{"compound": "chalcopyrite CuBS2", "system": "(100)-plane biaxial strain: +1.6%", "method": "PET-OMAD-S (machine-learned potential)", "atomic volume [Å3/atom]": 14.0}
{"compound": "Y2AuMg", "space_group": "No. 225", "system": "+2% biaxial strain parallel to (111), zero out-of-plane strain", "method": "PET-OMat-S (machine-learned potential)", "strain energy Es [meV per atom]": 7.944, "mean in-plane normal stress in the tension-positive convention [GPa]": 2.464}
{"compound": "Pt3Ni", "space_group": "No. 123", "method": "PBEsol+SOC", "magnetization M [μB per atom]": 0.28}
{"compound": "BeHg3S4", "space_group": "P-43m", "method": "r2SCAN", "CBM effective mass [mₑ]": 0.11}
{"compound": "Ti3NbAl12", "space_group": "No. 229", "method": "OFR2", "average DOS within approximately ±0.4 eV of the Fermi level [states/eV per atom]": 0.567}
{"compound": "TaWS2Se2", "space_group": "No. 164", "method": "rVV10", "remark": "without LO-TO splitting", "highest Γ-point phonon frequency [cm-1]": 387}
{"compound": "Sn5STe4", "space_group": "R-3m", "system": "+2% biaxial strain in the (10-10) plane", "method": "HSE06", "calculated VBM–CBM gap [eV]": 0.00}
{"compound": "ordered Na0.25Li0.75O", "space_group": "No. 2", "system": "ordering with P-1 symmetry, 56% of pairs unlike", "method": "PBEsol", "unit cell dimension a [Å]": 4.263, "unit-cell edge length b [Å]": 6.124, "unit cell dimension c [Å]": 6.772}